Computed values

According to r²SCAN, a (110) slab of PtSrO3 (Cmcm) (6.1-Å-thick slab) has an electron affinity of 4.21 eV.
According to r²SCAN, a neutral Se interstitial in ZrTiSi2Se2 (P4mm) (48-atom cell) has a displacement d_max of the most displaced host atom of 2.222 angstrom.
According to HSE06, the neutral point defect Cr_{V} in Cr3V (P4/mmm) (32 atoms per supercell) has an electronic DOS in a window of about ±0.4 eV centered on the Fermi energy of 0.432 states/eV per atom.
At the PBEsol level, a (110) slab of Mo3V5 (P4/mmm) (8.5-Å-thick slab) shows a γ_surf of 2.84 J m⁻².
At the r²SCAN level, a neutral O interstitial in Zr2ZnGa3 (R-3m) (24-atom cell) shows a displacement d_max of the most displaced host atom of 0.358 angstrom.
At the r²SCAN level, SrPdP (I41md) shows an electronic DOS in a window of about ±0.4 eV centered on the Fermi energy of 0.424 states/eV per atom.
According to r²SCAN+SOC, Pb substituting for Ga (site 1 of 3) in Sr2NiZn3Ga4 (C222) (1 in 12) (remark: doubtful: it includes the strain energy of another functional's geometry) has a substitution energy of 0.46 eV.
According to PBE0-1/3, Ga6PSb3As2 (C2) has a mixing energy relative to Ga6PAs5 and Ga6PSb5 in the C2 structure of 32.84 meV per atom.